| crystal | system | theory | remark | Be 1s XPS chemical shift vs. Be on the Ga site (q = -1) [eV] |
|---|---|---|---|---|
| GaN (gallium nitride) | Be interstitial defect, charge +2, atom: Be with 3 N at 1.68 Å and 6 Ga at 2.26 to 2.60 Å, part of the defect | r2SCAN ΔSCF | such values missed their lab check, which had only other elements | 2.76 |